| crystal | symmetry | case | method | remark | result | lab value |
|---|---|---|---|---|---|---|
| rutile GeO2 | P42/mnm | Os on Ge's site, net spin 0 μB at charge +2 and 1 μB at charge +1 | HISS | a lower electronic state was found; such barriers missed their lab check, and real ones can be far lower | classical capture barrier from the configuration-coordinate curves (hole capture at charge +1) 0.02 eV; Marcus capture barrier (hole capture at charge +1) 0.02 eV | - |
| Ru(Me-amd)(CO) adsorbed on Al/Ru-terminated RuAl(110) | - | Me-amd: N,N'-dimethylacetamidinate | optB88-vdW//rev-vdW-DF2 | the same calculation in rev-vdW-DF2 missed its lab check | formation energy (against Ru(s), CH4(g), NH3(g), H2O(g) and H2(g)) 4.63 eV | - |
| amorphous oxide of Ga and Zn in the atomic ratio 2:1 | - | Ga atom (bonded to 4 O; to 5 O without the defect; 3.33 Å from the defect) at interstitial H (charge -1; as a hydroxyl; nearest metals Ga at 2.4 Å, Zn at 2.5 Å, Zn at 3.1 Å, Ga at 3.1 Å and Zn at 3.2 Å) | HSE06 on r²SCAN geometries | such values missed their lab check; a learned potential made the glass; it may ionize in a larger cell; metals trap two of the electrons; the sign means little, as η is near 1 | quadrupole coupling C_Q of ⁷¹Ga 5.4 MHz | - |
| adsorbate-free Cu(100) | - | band of the antisymmetric Si-C stretch of CH3 bonded to Si (mixed with the rock of CH3 bonded to Si; 2 modes per cell) at the reacting site after the step SiMe3(NMe2) → SiMe3* + NMe2*, cell area 1.0 nm² | r²SCAN+rVV10 | not checked against measurements; the product may have lower forms | infrared intensity (per cell, field normal to the surface) 0.0 km/mol | - |
| α-cristobalite SiO2(101) with 4.9 single silanols per nm² | - | band of the O-H stretch of weakly hydrogen-bonded OH bonded to Si (the higher in wavenumber of 2 such; one mode per cell) at the reacting site after the step O-H* + RuCpEt(CO)2 → O-Ru(C5H5)(CO)2* + C2H6, 1.6 nm² cell | rev-vdW-DF2 | the product may have lower forms | mean length of the stretching bonds 0.971 Å | - |
| amorphous InGaZnO4 surface model (OH coverage = 6.9 nm⁻²) | - | band of the symmetric C-H stretch of CH3 bonded to Ga (one mode per cell) at the reacting site after the step O-GaMe2* + H2O → O-GaMe(OH)* + CH4 (earlier: GaMe3 binds at O-H and loses Me as CH4), cell area 1.2 nm² | r²SCAN+rVV10 | not checked against measurements; one small patch, and a learned potential made the glass; the product may have lower forms | infrared intensity (per cell, field normal to the surface) 8.0 km/mol | - |
| zircon-type ZrSiO4 | - | defect pair of a substitutional P impurity at the Si site and a H interstitial defect, ground-state configuration in each charge state | r²SCAN | the pair may not be bound; not checked against measurements | lowest principal value of the elastic dipole (positive if it expands the crystal) (charge +2, Fermi level at the valence band top) -1.8 eV; middle principal value of the elastic dipole (positive if it expands the crystal) (charge +2, Fermi level at the valence band top) -0.1 eV; highest principal value of the elastic dipole (positive if it expands the crystal) (charge +2, Fermi level at the valence band top) 5.6 eV | - |
| subsurface interstitial H under the ferromagnetic Ni(100) surface | - | energetically most favourable site up to 2.15 Å into the slab, at 1.8 H atoms per square nanometre | RPBE on rescaled rev-vdW-DF2 geometries | the same calculation in rev-vdW-DF2 missed its lab check on pure metals | absorption energy (H taken from gaseous ½ H2, negative if exothermic) 0.32 eV; energy relative to H on the surface 0.66 eV | - |
| TaC | Fm-3m | free-standing 1.12 nm thick (100) film, 5 atomic layers, 300 K, current along [011] | PBEsol on rescaled r²SCAN geometries | not checked against measurements | ballistic conductance per width 14.9 G₀/nm; ballistic conductance per cross-sectional area 1.04 ×10¹⁵ S/m²; ratio to the bulk's ballistic conductance per area 0.961; ratio to the bulk's conductivity (at the same constant relaxation time) 0.824 | - |
| zinc-blende ZnSe | F-43m | Fe on Zn's site, net spin 5 μB at charge +1 and 4 μB at charge 0 | r²SCAN | this method missed its lab check | transition level above valence band (+1/0) 0.43 eV; transition level below conduction band (+1/0) 1.45 eV | ZnSe (F-43m): defect level above the valence band = 1.1 eV (for Fe, donor (0/+), substitutional on cation site) |
| orthorhombic Hf0.5Zr0.5O2 between W(001) electrodes with 6.0 more O per nm² | - | O atom (bonded to 1 Al at 1.84 Å, 2 Zr at 2.12 to 2.29 Å and 1 W at 2.31 Å; bonded to the added Al; 1.4 Å outside the electrode's outer plane that the polarization points towards) at Al on W's site (0.6 Å outside the electrode's outer plane that the polarization points towards) in a stack | r²SCAN ΔSCF | atoms' shifts narrowly missed their lab check; one small model of the interface; the stack has a lower, rebuilt form; the oxide's binding energies are probably too high | core-level O 1s binding energy (from the Fermi level, calibrated to one measured line) 530.66 eV | - |
| monoclinic hafnium oxide | - | defect pair of a substitutional Sr impurity at the Hf site and a substitutional W impurity at the Hf site, ground-state configuration in each charge state | HSE06 | not checked against measurements | relaxation volume (charge -2, Fermi level at the valence band top) 11.8 Å³; relaxation volume (charge -2, Fermi level at the conduction band bottom) 11.7 Å³ | - |
| amorphous In-Ga-Zn oxide (In:Ga:Zn = 2:1:3) | - | In atom (bonded to 5 O; 2.99 Å from the defect) at an O vacancy (charge 0; the missing O was bonded to 2 In and 1 Zn; nearest metals In at 1.7 Å, In at 2.2 Å, Zn at 2.4 Å, In at 3.0 Å and In at 3.1 Å) | LAK on r²SCAN geometries | such values missed their lab check, which had only other elements; a learned potential made the glass | quadrupole coupling C_Q of ¹¹⁵In 283 MHz | - |
| the reaction HCOOH* → COOH* + H* on Mo(321) precovered with 10.8 F per nm² | - | 1.11 nm² cell | harmonic transition-state theory on optB88-vdW//rev-vdW-DF2 | the same calculation in rev-vdW-DF2 missed its lab check on clean surfaces' barriers; the layer rearranges into a higher form than its reference, and a lower one may exist | log10 of the backward rate constant in s⁻¹ (300 °C, per site at unit coverages) 6.9 | - |
| isolated Zn adatom at the A-type step (square microfacet) of Os(0001) | - | - | r²SCAN+rVV10 | this method missed its lab check on metal adatoms | adsorption energy at the step's foot, from the free atom (negative if bound) -3.022 eV | - |
| Mo(110)/monoclinic HfO2(010)/Mo(110) heterostructure with 5.6 added O atoms per nm² and Sr replacing one Hf atom | - | 2.9 Å from the electrode's outer plane at interface 1, at a site bonded to 7 O, 9.4×10¹³ per cm² | GGA-PBEsol | one site in one model | number of Bader electrons that the electrode gains from the defect -0.78; Bader charge of the Sr atom 1.52 e | - |
| a C vacancy near the interface of SiO2 on the polar faces of 4H-SiC (model 3) | - | 1.2 Å into the 4H-SiC from interface 1, the Si face, (0001), of 4H-SiC against SiO2, at a site bonded to 4 Si | HSE06 | one site in one model; not converged with the cell's size; this method missed its lab check | effective correlation energy U (charge -1) 0.09 eV | - |
| rutile titanium dioxide | - | substitutional Os impurity at the Ti site, total spin moment of 1 μB in the +3 charge state and 2 μB in the +2 charge state | HSE06 | depends on the cell's size; such values missed their lab check | relaxation energy (charge +3, from the geometry of charge +2) 0.79 eV; Huang Rhys factor (charge +3, from the geometry of charge +2) 16; effective phonon energy (charge +3, along the +3/+2 configuration coordinate) 41 meV; relaxation energy (charge +2, from the geometry of charge +3) 0.75 eV; Huang Rhys factor (charge +2, from the geometry of charge +3) 15; effective phonon energy (charge +2, along the +3/+2 configuration coordinate) 41 meV | - |
| C2H4 adsorbed on CO-precovered Ir(211) with 4.4 CO per nm² | - | surface cell area 1.82 nm² | r²SCAN+rVV10//rev-vdW-DF2 | the same calculation in rev-vdW-DF2 missed its lab check on clean surfaces; the clean surface's cell may differ in width | change in adsorption energy from the clean surface (positive if weaker) 0.27 eV | - |
| B1 magnesium oxide | - | defect pair of a substitutional Ga impurity at the Mg site and a substitutional Ga impurity at the Mg site, ground-state configuration in each charge state | r²SCAN | the pair may not be bound; not checked against measurements | transition level above valence band (0/-2) 5.17 eV; pressure coefficient of the transition level's height above the valence band (0/-2) 52 meV/GPa; pressure coefficient of the transition level's depth below the conduction band (0/-2) 9 meV/GPa | - |
| a shorted capacitor of wurtzite AlN (0001) between Cr(001) electrodes | - | 8 cation planes thick, bcc Cr strained to fit the film, abrupt single-domain model, planes counted from the interface that the polarization points away from | r²SCAN+rVV10 | not checked against measurements | density of states at the Fermi level in cation plane 1 0.012 per eV per cation; density of states at the Fermi level in cation plane 2 0.00082 per eV per cation; density of states at the Fermi level in cation plane 3 9.7e-05 per eV per cation; density of states at the Fermi level in cation plane 4 1.6e-05 per eV per cation; density of states at the Fermi level in cation plane 5 5.3e-05 per eV per cation; density of states at the Fermi level in cation plane 6 0.00050 per eV per cation | - |
| V_O + H near the interface of a-HfO2 on a-SiO2 | - | 0.8 Å deep in a-SiO2, measured from interface 1 | HISS | one site in one model; the passivant doesn't stay bonded at the defect; the same calculation in HSE06 missed its lab check | transition level above valence band of amorphous HfO2 (+3/+1) 2.47 eV | - |
| Si(001)-2×1 with adsorbed H on all spectator sites | - | band of the Ge-H stretch of GeH bonded to Ge and two Si (one mode per cell) at the reacting site after the step Ge2H6(g) → Ge2H5* + H* (at the two atoms of one dimer (bare Ge and bare Ge)), cell area 2.4 nm² | GGA-PBEsol | not checked against measurements; the product may have lower forms; rough, from few k-points | infrared intensity (per cell, summed over both in-plane directions) 30 km/mol | - |
| hydroxylated bixbyite In2O3(111) surface with 3.4 bridging OH/nm² | - | band of the symmetric In-O stretch of OH bonded to three In (mixed with the In-O stretch of OH bonded to Hf and In; one mode per cell) at the reacting site after the step O-H* + HfCl4 → O-HfCl3* + HCl, cell area 1.8 nm² | r²SCAN+rVV10 | the product may have lower forms; less sure, as it couples to atoms that were held | share of the named motion in the band 61 % | - |